Calculated properties

[PBEsol] rock-salt ZnO (Fm-3m), Na substituting for Zn, 1 in 27 (remark: doubtful): total magnetic moment per cell = 0.926 μ_B
[r²SCAN] C₂HfN₃Ti₄ (C2/m): lattice parameter a = 9.700 angstrom, lattice constant b = 4.333 angstrom, lattice parameter c = 6.858 angstrom
[PET-OMat-S (machine-learned potential)] CoPdSi (P4/nmm), neutral Si monovacancy, 24-site supercell, all Δμ = 0 relative to the elemental phases: E_form = 3.17 eV
[vdW-DF-cx] Al₃Y₃Zn₂ (Cmcm) (remark: doubtful: it includes the strain energy of another functional's geometry): formation energy = -0.48 eV/atom